Crystal & Symmetry & Case & Theory & Remark & Mean electron mass [m_e] \\
\hline
In2N5Sc2Y & Immm, orthorhombic & biaxially strained by +1% in the (100) plane & DFT (PBE) & doubtful & 0.41 \\